With r²SCAN on r²SCAN+rVV10 geometries, we obtain for a surface Pd atom (bonded to 9 Pd, and to Cl and Mo of the adsorbate; 0.1 Å above the adsorbate-free surface's top heavy atom) beside the adsorbed product of the step MoO2Cl2 → MoO2Cl* + Cl* on clean Pd(111) (areal coverage of 0.95 per square nanometer) (remark: the product may have lower forms) a Pd Bader charge (ground state) of -0.04 e and a Bader charge on Pd in the core-hole state, including the charge of the hole of 0.17 e. Calculations on Pd_Os at the (0001) I2 stacking fault in Os (osmium) (P63/mmc) with r2SCAN yield a Bader charge on Pd at the site closest to the fault plane of -0.17 e, a nearest-neighbor distance of Pd on the site nearest the fault plane of 2.718 Å, a palladium Bader net charge away from the fault (bulk-like site) of -0.18 e, a shortest interatomic distance to Pd at a site far from the fault of 2.703 Å and a defect relaxation volume away from the fault, in the bulk-like region of 0.6 Å³. Calculations on palladium interstitial in amorphous Ru50Ta50 (initially placed in the largest voids and relaxed, averaged over sites) with r2SCAN (remark: a learned potential made the glass) yield a Bader charge of Pd at rest of -0.87 e, an atomic volume of Pd at its relaxed site from Bader analysis of 16.9 Å³, a local magnetic moment of Pd in the relaxed position of 0.0 μ_B and a dNN of Pd at its relaxed site of 2.52 Å. Calculations on Pd substituting for Ta at the (0001) stacking fault in TaSi2 (tantalum disilicide) (P6222) (displacement vector 1/6[2-1-10]) with r2SCAN yield a Bader charge on Pd at the site closest to the fault plane of -0.49 e, a nearest-neighbor distance of Pd on the site nearest the fault plane of 2.599 Å, a palladium Bader net charge away from the fault (bulk-like site) of -0.50 e, a shortest interatomic distance to Pd at a site far from the fault of 2.607 Å and a defect relaxation volume away from the fault, in the bulk-like region of -0.7 Å³. Calculations on one Pd atom on free-standing monolayer 1H-MoS2 with two neighbouring S vacancies in the upper face (where it lands from below) with r²SCAN+rVV10 yield a Pd Bader charge of 0.24 e, a Hirshfeld moment on Pd of 0.00 μ_B, a total spin magnetic moment of 0 μ_B, a shortest Pd–S distance d_min of 2.31 Å and a shortest Pd–Mo distance d_min of 2.77 Å. With r²SCAN on r²SCAN+rVV10 geometries, we obtain for a Pd atom (bonded to 4 O) of gaseous bis(acetylacetonato)palladium (Pd(acac)2) (isolated molecule) a Pd Bader charge (ground state) of 0.93 e and a Bader charge on Pd in the core-hole state, including the charge of the hole of 1.09 e. Calculations on cleavage through a sheet of Pd on Co sites in the (0001) plane of Co (P63/mmc) (4.78 Pd per nm² or 1 per 4 primitive cells of the plane, neutral cell, cut between atomic planes 1.98 Å apart, with Pd on the relaxed surface after cleaving) with PBEsol yield a net Bader charge of palladium of -0.45 e, a closest Pd-Co contact of 2.473 Å, a z(Pd) − z(topmost host atom) of 0.28 Å and a local magnetic moment on Pd of 0.34 μ_B. With r2SCAN, we obtain for an extra Pd atom in amorphous Ta36Si14N50 (relaxed from the largest voids, mean over sites) (remark: a learned potential made the glass) a Bader charge of Pd at rest of -0.23 e, an atomic volume of Pd at its relaxed site from Bader analysis of 17.4 Å³, a local magnetic moment of Pd in the relaxed position of 0.0 μ_B and a dNN of Pd at its relaxed site of 2.14 Å. Calculations on an extra Pd atom in amorphous Ti42C17N41 (relaxed from the largest voids, mean over sites) with r2SCAN (remark: a learned potential made the glass) yield a Bader charge of Pd at rest of 0.00 e, an atomic volume of Pd at its relaxed site from Bader analysis of 17.9 Å³, a local magnetic moment of Pd in the relaxed position of 0.0 μ_B and a dNN of Pd at its relaxed site of 2.07 Å. Calculations on Pd on Al's site in Al3Sc (Pm-3m) with r2SCAN yield a net Bader charge of palladium of -1.84 e, a local magnetic moment on Pd of 0.0 μ_B, a defect relaxation volume of -1.2 Å³, a closest Pd-Al contact of 2.80 Å and a closest Pd-Sc contact of 2.95 Å. Calculations on one Pd atom on a free-standing 1H-MoTe2 sheet with an O impurity on one Te site of the upper surface (initial adsorption site, atom arriving from below) with r²SCAN+rVV10 yield a Pd Bader charge of -0.18 e, a Hirshfeld moment on Pd of 0.00 μ_B, a total spin magnetic moment of 0 μ_B, a shortest Pd–Te distance d_min of 2.53 Å and a shortest Pd–Mo distance d_min of 3.01 Å. With r2SCAN, we obtain for Pd on Mo's site at the top of the slip by 1/2[11-1] on (112) in Mo (Im-3m) a Bader charge on Pd at the site closest to the fault plane of -0.86 e, a nearest-neighbor distance of Pd on the site nearest the fault plane of 2.691 Å, a palladium Bader net charge away from the fault (bulk-like site) of -0.88 e, a shortest interatomic distance to Pd at a site far from the fault of 2.775 Å and a defect relaxation volume away from the fault, in the bulk-like region of -0.5 Å³.